Calculated properties

ordered Ta$_{0.2}$Nb$_{0.8}$N [C2/m] | GGA-PBEsol | density of states within about 0.2 eV of the Fermi energy: 0.408 states/eV per atom
platinum cobalt silicide (PtCo$_3$Si$_4$) [P4mm] | GGA-PBE | density of states within about 0.2 eV of the Fermi energy: 0.799 states/eV per atom | spin polarization near E$_F$: -48.52 % | max. atomic spin moment m$_s$: 0.656 μB
strontium niobium oxide (SrNbO$_3$) [Pm$\bar{3}$m], on the lattice of SrTiO3 | GGA-PBE | DOS at E$_F$: 0.206 states/eV per atom
ordered SnS$_{0.125}$Se$_{0.875}$ [Pm], on the lattice of Ge8SSe7 | revPBE | calculated band gap: 0.0 eV
cubic magnesium stannide, +1.5% shear strain between [001] and [110] | optB88-vdW | lowest zone-centre optic mode frequency (negative when imaginary): 179.2 cm-1
Ir-Rh-Co compound IrRhCo$_2$ [R$\bar{3}$m], +1.5% shear strain between [0001] and [1-100] | GGA-PBEsol | total magnetic moment per atom: 1.0 μB/atom
AuInSSe [R3m], at 4 GPa | GGA-PBE | calculated band gap: 0.0 eV
nickel monosilicide (NiSi) [F$\bar{4}$3m], at 12 GPa | GGA-PBEsol | density of states within about 0.2 eV of the Fermi energy: 0.436 states/eV per atom | mean carrier speed at the Fermi energy: 9.051 10⁵ m/s
PdPtSi2 [P21/m] | GGA-PBE | average volume per atom: 15 Å³/atom
TiV2WN4 [Pmm2], +0.8% biaxial strain in the (001) plane | PET-OMat-S (machine-learned potential) | strain-induced change in total energy: 2.815 meV/atom | average in-plane normal stress (+ tensile, − compressive): 5.969 GPa
iron nickel boride (FeNiB$_2$) [Pmn2$_1$], +1.5% uniaxial strain along [100] | GGA-PBE (remark: doubtful) | density of states within about 0.2 eV of the Fermi energy: 0.288 states/eV per atom
MnZnS2 [P-3m1] | GGA-PBEsol (remark: not the ground state; without LO-TO splitting) | top zone-centre optical mode: 275 cm-1
hafnium zirconium tin selenide (HfZrSnSe$_6$) [P3m1] | HSE06@PBE | calculated band gap: 1.0 eV
W2MoC3Si3 [I4mm] | PET-MAD-S 1.6 (machine-learned potential) | formation energy: 0.4 eV per atom
ordered Ga$_{0.2}$Al$_{0.8}$P$_{0.2}$As$_{0.8}$ [R3m], -2% biaxial strain in the (0001) plane | HSEsol | calculated lowest direct bandgap: 2.210 eV
ordered SnS$_{0.5}$Te$_{0.5}$ [Pm] | GGA-PBE | average volume per atom: 30 Å³/atom
W3Ge2Si4 [Cm], +2.25% biaxial strain in the (100) plane | LAK | calculated band gap: 0.0 eV
Mn2PCl [P3m1], spins alternating (11-20) planes | GGA-PBEsol | theoretical density: 5.062 g cm⁻³ | avg. NN distance r$_{NN}$: 2.240 Å
NbS$_3$SeW [Pm] | PBE+D3(BJ) | theoretical density: 6.699 g cm⁻³ | avg. NN distance r$_{NN}$: 2.438 Å | length of lattice vector a: 5.647 Å | lattice constant b: 3.261 Å | lattice constant c: 12.16 Å | ∠(a, c) of the conventional cell: 90.10 deg
rock-salt TaC [Fm-3m] | GGA-PBEsol | density of states within about 0.2 eV of the Fermi energy: 0.314 states/eV per atom | mean carrier speed at the Fermi energy: 9.617 10⁵ m/s
indium aluminum oxide (InAlO$_3$) [R3c] | MACE-MPA-0 (machine-learned potential) | Hill shear modulus: 91.25 GPa | polycrystalline Young's modulus (Hill): 231.6 GPa | elastic constant C$_{11}$: 344.3 GPa | elastic constant C$_{12}$: 148.2 GPa | elastic constant C$_{13}$: 84.69 GPa | elastic constant C$_{33}$: 231.5 GPa
ordered Al$_{0.25}$Ga$_{0.75}$P [P$\bar{4}$3m], +2.4% biaxial strain in the (001) plane, other dimensions held | GW (G0W0@PBEsol) | calculated lowest direct bandgap: 1.956 eV
magnesium metastannate (MgSnO$_3$) [Pca2$_1$] | MACE-MPA-0 (machine-learned potential) | formation energy: -2.2 eV per atom
ordered Hg$_{0.5}$Zn$_{0.5}$S [P6$_3$mc] | GGA-PBE | harmonic average of the effective mass of holes over crystal directions: 0.159 m_0